First-principles data

| Formula | Symmetry | Case | Functional | Remark | Result | lab value |
|---|---|---|---|---|---|---|
| scheelite HfGeO₄ (001) surface | - | 10.5-Å-thick slab | HSE06@PBE | - | ionization potential 8.87 eV | - |
| SiC (11-20) surface | P-6m2 | 10.8-Å-thick slab | MEAM (force field) | - | surface energy σ 3.33 J m-2 | SiC (hexagonal, P63mc): mean surface energy = 3 J/m² |
| CoFe₂Mn₂ | C2/m | - | WC | doubtful: it includes the strain energy of another functional's geometry | ΔEf 0.09 eV per atom | - |
| ordered In₀.₂₅Ga₀.₇₅P (010) surface | Cm | 5.9-Å-thick slab | PBE+D3(BJ) | - | electron affinity (EA) 4.86 eV | - |
| Sn₃STe₂ | P-3m1 | neutral tellurium vacancy, 24-atom simulation cell | r2SCAN | - | average outward relaxation of the first-neighbor shell around the defect -0.186 Å; maximum host-atom displacement 0.550 Å | - |
| ordered Al₀.₇₅In₀.₂₅ | I4/mmm | substitutional cadmium on the aluminum site (site 2 of 2), sublattice concentration 1/24 | PBE | - | density of states within about 0.4 eV of the Fermi energy 0.420 states/eV per atom | - |
| AlCuPt₂ | P4/mmm | substitutional silver on the copper site, 12.5% Ag-doped | PBE | - | density of states within about 0.4 eV of the Fermi energy 0.224 states/eV per atom | - |
| tetragonal Zn₂BaAs₂ (101) surface | - | 7.8-Å-thick slab | PBEsol | - | ionization potential 4.49 eV | - |
| ZnCs₃Br₅ | I4/mcm | substitutional aluminum on the zinc site, sublattice concentration 1/4 | PBEsol | - | a 9.537 Å; unit-cell edge length c 15.18 Å; average of the 4 shortest interatomic distances from the doping site 2.526 Å; atomic volume change ΔΩ/Ω0 1.202 % | - |
| NiMn₂Si (100) surface | I-4m2 | 5.4-Å-thick slab | PBEsol | - | density of states within about 0.2 eV of the Fermi energy 0.982 states/eV per atom; spin polarization around the Fermi energy -16.08 %; highest spin moment of any atom 3.507 μ_B | - |
| Nb₅C₂N₃ | P-6m2 | - | r2SCAN | - | density of states within about 0.4 eV of the Fermi energy 0.409 states/eV per atom | - |
| In₄CdMgO₈ | F-43m | - | HSE03 | - | theoretical largest gap near EF 2.742 eV; theoretical energy of the lowest unoccupied state relative to the highest occupied state 2.742 eV | - |
| VTa₃ | Fm-3m | - | PBEsol | - | volume 16.6 A^3/atom | - |
| InGaS2 | R3m | - | PET-MAD-S 1.6 (machine-learned potential) | doubtful: it includes the strain energy of another functional's geometry | ΔEf -0.72 eV per atom | - |
| TaGeSi (0001) surface | P3₂12 | 11.1-Å-thick slab | PBEsol | - | avg. NN distance rNN 2.589 Å; slab thickness between the outermost nuclei 9.302 Å; shortest interatomic distance 2.517 Å | - |
| ordered Hf₀.₅Zr₀.₅C (110) surface | P4/mmm | 7.0-Å-thick slab | PBE | - | avg. NN distance rNN 2.281 Å; slab thickness between the outermost nuclei 4.647 Å; shortest interatomic distance 2.231 Å | - |